{"formula": "RbLaW2O8", "sg": "C2/m, no. 12", "case": "niobium on the tungsten site (Nb(W)), site 4h at 0 0.34 0.5", "xc": "r2SCAN with HSE06 band edges", "acceptor ionization energy (-1/0) [eV]": 1.23, "acceptor level (-1/0) below Ec [eV]": 3.97}
{"formula": "La2Al2Ge(001) slab", "sg": "Cmcm, no. 63", "case": "terminated by La2Al2Ge over La2Al2Ge", "xc": "r2SCAN", "surface energy [J m-2]": 1.24}
{"formula": "Ba2SiSe4", "sg": "P21/m, no. 11", "case": "potassium on the barium site (K(Ba)), site 2e at 0.3 0.25 0.58", "xc": "r2SCAN+rVV10 with HSE06 band edges", "remark": "further charges may be stable", "number of unpaired electrons in the 0 charge state": 1, "number of unpaired electrons in the -1 charge state": 0.00}
{"formula": "Ca2SiSe4", "sg": "Pnma", "case": "interstitial H", "xc": "DD-RSH-CAM", "transition level (-1/+1) above Ev [eV]": 2.47, "transition level (-1/+1) below Ec [eV]": 1.74}
{"formula": "Ba8IrO2(110) slab", "sg": "C2/m, no. 12", "case": "terminated by Ba over Ba and O", "xc": "r2SCAN+rVV10", "work function Φ [eV]": 2.44}
{"formula": "MgBeSn2As4", "sg": "I-4", "case": "O on As's site, in the growth that favours it most", "xc": "r2SCAN+rVV10 with HSE06 band edges", "E_form (EF at midgap) [eV]": 2.96}
{"formula": "Ga2SiSe", "sg": "I-42d, no. 122", "case": "promethium on the gallium site (Pm(Ga)), in the growth that favours it most", "xc": "r2SCAN with HSE06 band edges", "charge-state +2 formation energy (EF at the VB maximum) [eV]": 2.43, "charge-state +1 formation energy (EF at the VB maximum) [eV]": 2.97, "charge-state 0 formation energy (EF at the VB maximum) [eV]": 3.13, "charge-state -1 formation energy (EF at the VB maximum) [eV]": 5.14, "charge-state -2 formation energy (EF at the VB maximum) [eV]": 7.33}
{"formula": "LiBaAs", "sg": "P-6m2, no. 187", "case": "lithium-on-barium antisite defect (Li(Ba)), in the growth that favours it most", "xc": "r2SCAN+rVV10 with HSE06 band edges", "E_form (EF at midgap) [eV]": 1.60}
{"formula": "InP", "case": "hydrogen interstitial migration, 1+ charge state", "xc": "r2SCAN", "migration barrier for 3D diffusion [eV]": 0.91}
{"formula": "Ti3Sn5S12(001) slab", "sg": "Pm, no. 6", "case": "terminated by S over Sn and S, from the bulk band edges", "xc": "HSE06", "VBM depth below vacuum [eV]": 5.77}
{"formula": "MnHP2O7(001) slab", "sg": "P21/c, no. 14", "case": "terminated by Mn over HO4", "xc": "r2SCAN+U", "occupied surface-state energy relative to the VBM [eV]": 0.52, "direction-averaged surface stress (tensile positive) [N/m]": -0.9}
{"formula": "Ca2Pd5Cu2In", "sg": "P4/mbm, no. 127", "case": "dilute limit of Si doping", "xc": "r2SCAN", "remark": "it replaces Cu", "E_sol at the solubility limit [eV]": 0.30, "solute misfit volume [Å³ per solute atom]": 0.6}